Computed values

When Sn3In3Cd2O12 (I2_13, cubic) is calculated with DFT-r2SCAN, the density is 6.99 g/cm³, the energy above competing phases is 54 meV/atom, the cohesive energy is 4.34 eV/atom and the states at Fermi level is 0.05 per eV per atom. When cubic TaC(100)/tetragonal Hf2Si(001), coincidence cell 2 is calculated with r2SCAN+rVV10, the work of separation is 3.25 J/m², the shortest distance across is 2.35 Å and the contact potential is -0.657 eV. We ran DFT-r2SCAN on Hf2Si (I4/mcm) and found that its bulk modulus is 148 GPa. We ran r2SCAN+rVV10 with HSE06 band edges on Fddd Sc2Se3(001) on P4/nmm BiOF(001) and found that its valence offset (film less substrate) is 3.46 eV and its conduction offset (film less substrate) is 0.504 eV. When cubic BaF2(110)/tetragonal Cu2HgSiTe4(110) is calculated with r2SCAN+rVV10, the work of separation is 0.460 J/m², the shortest distance across is 1.99 Å and the interface dipole is -1.56 eV. When the ZnSe/MgSTe (Te fraction 0.1875) interface (substrate: GaAs(110)) is calculated with HSE06+SOC, the electron barrier from the first layer into the second is 0.593 eV, the calculated first layer's gap is 2.32 eV and the calculated second layer's gap is 3.17 eV. We ran DFT-r2SCAN on a BeSrSiO4(112) slab (P4_122, tetragonal) and found that its ionization energy is 6.40 eV. When cubic ZrC(100)/cubic CaO(100), coincidence cell 2 is calculated with r2SCAN+rVV10, the shortest distance across is 2.25 Å and the interface dipole is 1.41 eV. We ran r2SCAN+rVV10 on hexagonal Nb3Te4(11-20)/trigonal SnS2(0001) (remark: this method failed a lab check: work of separation) and found that its work of separation is 0.362 J/m². We ran HSE06+SOC on the GaAsP (P fraction 0.0625)/AlGaAs (Al fraction 0.8125) interface (substrate: GaAs(001)) and found that its electron barrier from the first layer into the second is 0.158 eV, its hole barrier from the first layer into the second is 0.455 eV, its calculated first layer's gap is 1.35 eV and its calculated second layer's gap is 1.97 eV. When Os(0001)/N-terminated tungsten carbide-structured TaN(10−12) is calculated with r2SCAN+rVV10, the work of separation is 3.08 J/m², the work of adhesion (at most twice the metal's surface energy) is 3.08 J/m², the contact angle is 98.9 degrees and the spacing is 1.66 Å. When TiTa3V3Cr5 (Pm) is calculated with DFT-r2SCAN, the calculated band gap is 0.00 eV. We ran r2SCAN+rVV10 on cubic LiF(100)/cubic KCl(100) and found that its work of separation is 0.238 J/m², its shortest distance across is 2.57 Å and its interface dipole is 0.326 eV. When monoclinic Ta2O5(110) covered by monoclinic InNbO4(010), coincidence cell 3 is calculated with r2SCAN+rVV10 with HSE06 band edges, the valence offset (film less substrate) is -0.334 eV and the conduction offset (film less substrate) is -0.152 eV. We ran r2SCAN+rVV10 on cubic Al(100)/tetragonal SnF4(001) and found that its shortest distance across is 1.88 Å and its interface dipole is -2.48 eV. We ran DFT-r2SCAN on a HfPa2SiN2(10-12) slab (P6_3/mmc, hexagonal) and found that its surface energy is 1.55 J/m2. When WV4TiB2 (Amm2, orthorhombic) is calculated with DFT-r2SCAN, the volume is 11.9 Å³/atom. When tetragonal MoB(001)/tetragonal GeO2(100) is calculated with r2SCAN+rVV10 (remark: this method failed a lab check: work of separation), the work of separation is 1.43 J/m². When Fm-3m CdO(100) on P2/c MgWO4(010) is calculated with r2SCAN+rVV10 with HSE06 band edges, the valence offset (film less substrate) is 1.76 eV and the conduction offset (film less substrate) is -2.18 eV. We ran r2SCAN+rVV10 with HSE06 band edges on a cubic Ba3SnO(100)/cubic LiF(100) stack (remark: this method failed a lab check: a barrier's change between two metals on one substrate) and found that its electron barrier is 5.11 eV and its hole barrier is 6.74 eV. We ran r2SCAN+rVV10 on cubic LaRu2(100)/cubic LiF(100) and found that its shortest distance across is 2.67 Å and its interface dipole is 1.26 eV. We ran G0W0 with spin-orbit coupling on Ti3ZrBi2Na2O12 (P4, tetragonal) and found that its calculated band gap is 3.70 eV. We ran r2SCAN+rVV10 on Ta(110)/polar orthorhombic hafnia-structured HfO2(100) (remark: this method failed a lab check: a work of adhesion's change between two substrates) and found that its work of separation is 2.56 J/m², its work of adhesion (at most twice the metal's surface energy) is 2.56 J/m² and its contact angle is 95.9 degrees. When Pnma YF3(010) on Fm-3m HfO2(110) is calculated with r2SCAN+rVV10 with HSE06 band edges, the valence offset (film less substrate) is -3.63 eV and the conduction offset (film less substrate) is 1.26 eV. We ran r2SCAN+rVV10 with HSE06 band edges on a W(100) (Im-3m)/tetragonal ZrSiO4(110) stack, coincidence cell 2 (remark: this method failed a lab check: a barrier's change between two metals on one substrate) and found that its electron barrier is 1.66 eV and its hole barrier is 4.83 eV. We ran r2SCAN+rVV10 with HSE06 band edges on Fm-3m MgS(100) on P-3m1 CaMg2N2(0001) and found that its valence offset (film less substrate) is -1.68 eV and its conduction offset (film less substrate) is -1.16 eV. When tetragonal RuO2(110)/orthorhombic Na2PtO2(010) is calculated with r2SCAN+rVV10 (remark: this method failed a lab check: work of separation), the work of separation is 1.39 J/m². When Fm-3m Cu(111) on Fm-3m ThGe(100) is calculated with r2SCAN+rVV10, the work of separation is 2.47 J/m², the shortest distance across is 2.44 Å and the contact potential is 1.10 eV. When hexagonal V2AlC(0001)/orthorhombic V2C(010) is calculated with r2SCAN+rVV10, the work of separation is 5.20 J/m², the shortest distance across is 2.05 Å and the contact potential is 1.16 eV. We ran r2SCAN+rVV10 on Fm-3m Au(111) on Pnma PbCl2(001) and found that its shortest distance across is 2.65 Å and its interface dipole is 0.586 eV. We ran r2SCAN+rVV10 with HSE06 band edges on orthorhombic HfGeTe4(010) covered by cubic KBr(110) and found that its valence offset (film less substrate) is -2.23 eV and its conduction offset (film less substrate) is 2.64 eV. We ran r2SCAN+rVV10 on cubic Au(111)/cubic CeO2(111) and found that its shortest distance across is 2.43 Å and its interface dipole is 0.715 eV.